First-principles data

## tetragonal ordered Ba0.5Sr0.5 (space group P4/mmm)
PBE results
remark: doubtful: it includes the strain energy of another functional's geometry
mixing energy relative to Sr and Ba in the Fm-3m structure: 3.240 meV atom⁻¹